DFT results

Rh$_2$Te (Pnma, no. 62) | r2SCAN | formation energy: -0.18 eV per atom
LaCuS2 (P21/c) | PBE | formation energy: -1.48 eV per atom